r2SCAN ΔSCF predicts that a Zn atom (neighbours O at 1.92, 1.96, 2.11 and 2.20 Å; nearest metal Ga at 2.78 Å; 2.53 Å from the defect) at interstitial H (charge +1; as a hydroxyl; nearest metals Zn at 2.4 Å, Zn at 2.5 Å, Zn at 2.5 Å, In at 2.7 Å and Ga at 2.9 Å) in glassy InGaZnO₄ (remark: not checked against measurements; a learned potential made the glass; without the cell's charged background, about 0.2 eV higher per unit of positive charge) has a core-electron binding energy shift ΔCEBE of Zn 2p from the Zn mean in the defect-free film of 0.38 eV.